HSE06 on r²SCAN geometries predicts that amorphous indium zinc oxide with an atomic In:Zn ratio of 2:1 (no defects introduced) (remark: such values missed their lab check, which had only other elements; a learned potential made the glass) has an average absolute indium-115 quadrupole coupling constant C_Q (mean of 8 quenched samples) of 207 MHz, a smallest site-averaged ¹¹⁵In C_Q magnitude among 8 quenched models of 194 MHz, an upper end of the range of mean ¹¹⁵In C_Q magnitudes across 8 quenched samples of 234 MHz and a 1σ inter-sample scatter of the mean ¹¹⁵In NQCC magnitude, C_Q, over 8 quenched models of 13 MHz. r²SCAN with semicore states gives the 12 In atoms in amorphous In-Ga-Zn oxide (In:Ga:Zn = 1:1:4) (defect-free, quenched sample 6) (remark: such values missed their lab check, which had only other elements; a learned potential made the glass) a site-averaged absolute value of C_Q for ¹¹⁵In (all In sites) of 256 MHz, a mean indium-115 quadrupolar coupling magnitude C_Q for the 7 atoms with 5 oxygen nearest neighbours of 242 MHz and a mean indium-115 quadrupolar coupling magnitude C_Q for the 4 atoms with 6 oxygen nearest neighbours of 264 MHz.